1. Pt5Cu7 (P3m1): r2SCAN formation energy from the elements -0.1 eV per atom
2. BaSrBi2NiTe2O12 (R3): SevenNet-l3i5 (machine-learned potential) Hill-averaged shear modulus GH 42.49 GPa, polycrystalline Young's modulus (Hill) 107.7 GPa, frequency of the highest optical mode at Γ in the computed cell 665.5 1/cm, energy relative to the composition-weighted average of Ba2Bi2NiTe2O12 and Sr2Bi2NiTe2O12 in their R-3 forms 3.928 meV atom⁻¹, νH 0.268, longitudinal sound velocity vl (polycrystalline) 4.280 km/s
3. AgInS2O8 (C2/m): r2SCAN crystal density 4.257 g/cm³, average nearest-neighbor distance 1.600 Å, lattice parameter a 8.214 Å, cell parameter along the b axis 5.337 Å, unit-cell edge length c 7.383 Å, conventional unit cell angle β 90.11 °
4. YSc3C2S2 (P3m1): PBEsol density of states within about 0.4 eV of the Fermi energy 0.119 states/eV per atom
5. TaCrGaC (P-3m1), (11-20) surface, 6.0 Å film: r2SCAN average nearest-neighbor distance 2.142 Å, slab thickness between the outermost nuclei 4.670 Å, minimum nearest-neighbour distance 1.918 Å
6. Cs2CuBrCl6 (I4/mmm): PBEsol lowest optical phonon frequency at Γ (imaginary shown as negative) 34.87 1/cm
7. Rb2MnF4 (C2/m), substitutional nickel on the manganese site (Ni_Mn), 1 in 4: r2SCAN net spin magnetic moment per cell 3 μB, maximum local spin moment 4.574 μB
8. MgPdGa (P-62m): r2SCAN formation energy from the elements -0.6 eV per atom
9. orthorhombic-I ZrO2 (Pbca), (010) surface, 15.1 Å film: HSE06 calculated E_gap 5.1 eV; vs expt.: bulk ZrO2 (phase not stated): band gap 5.8 eV
10. AuBiO2, (001)-oriented film, about 12 Å thick (on the ordered crystal's own axes): LDA calculated smallest direct gap 1.760 eV
11. Si7C(100) slab (I-42m), 7.8 Å film: HISS calculated E_gap 0.4 eV
12. Zr3VSe8 (R-3m): HSE06+D3(BJ) (remark: doubtful: the run may have ended in a false, metastable or unconverged electronic or spin state) net magnetic moment μ 0.1 μB/atom
13. Al2Ga3P4As (Cm): MACE-MPA-0 (machine-learned potential) atomic volume 21 Å^3/atom
14. Ti3TaIn2C2 (P3m1), (11-20) surface, 6.2 Å film: PBEsol γ_surf 2.5 J/m^2
15. InGaS2 (P63mc): r2SCAN+D3(BJ) me* 0.20 m0
16. C49 TiSi2 (Cmcm), (110) surface, 17.0 Å film: rev-vdW-DF2 workfunction 3.6 eV; vs expt.: TiSi2 (Fddd): work function 4 eV (approximate mid-value of reported values)
17. Mn2Fe2Co3(101) slab (I4/mmm), 8.2 Å film: r2SCAN density of states within about 0.2 eV of the Fermi energy 0.620 states/eV per atom, spin polarization ratio near the Fermi energy -27.49 %, maximum local spin moment 4.136 μB
18. Nb4V3C2N5 (Imm2), Ta substituting for Nb (site 3 of 4), 25% Ta: PBEsol+DMFT (remark: doubtful: the run may have ended in a false, metastable or unconverged electronic or spin state) largest lasting magnetic moment of any d shell in the paramagnetic regime 1.951 μB, largest instantaneous d-shell magnetic moment 2.431 μB
19. LaHfRh2 (P4/mmm), neutral rhodium vacancy (V_Rh), 32-atom cell: PBEsol density of states within about 0.4 eV of the Fermi energy 0.812 states/eV per atom
20. Mo2CoNiSi2(11-20) slab (R3m), 5.8 Å film: HSE12s density of states within about 0.2 eV of the Fermi energy 0.444 states/eV per atom
21. Co2Ge3O8 (C2/m): HSE06 net magnetic moment μ 0.5 μB/atom
22. IrAl6Si2 (P31m), neutral iridium-on-aluminum antisite defect (Ir_Al) (4-fold site), 27-atom cell, from the pure elements: PET-OMat-S (machine-learned potential) E_form -1.0 eV
23. Ca3InN3(0001) slab (P6_3/m), 7.5 Å film: r2SCAN E_vac − E_VBM 4.1 eV
24. CoPt4 (I4/mmm), neutral platinum-on-cobalt antisite defect (Pt_Co), 25-atom cell: PBEsol (remark: doubtful) net spin magnetic moment per cell 11.79 μB
25. ZrBrClI2 (C2): LDA (remark: doubtful: it includes the strain energy of another functional's geometry) formation energy from the elements -1.6 eV per atom
26. YRu2AsP (Fmm2): HISS+SOC calculated E_gap 0.0 eV
27. In2HfCl2Br4 (C2/m), (001) surface, 11.9 Å film: r2SCAN EA 3.6 eV
28. 1T-NbS2 (P-3m1), Ru substituting for Nb, 1 in 9: r2SCAN+D3(BJ) density of states within about 0.4 eV of the Fermi energy 0.391 states/eV per atom
29. ordered Mo0.5W0.5Te2 (Pmn2_1): HSE06+D3(BJ) density of states within about 0.4 eV of the Fermi energy 0.206 states/eV per atom
30. NbTe4(100) slab (P4/mcc), 13.0 Å film: HISS+SOC calculated E_gap 0.0 eV; vs expt.: bulk NbTe4 (P4/mcc): band gap 0 eV (metallic, no gap)
31. LuNiAl2 (Cmcm): r2SCAN+rVV10 formation energy from the elements -0.7 eV per atom
32. LaCu2GaGe (I4mm), neutral Ga-on-La antisite, 25-atom cell, from the pure elements: PBEsol E_form 3.8 eV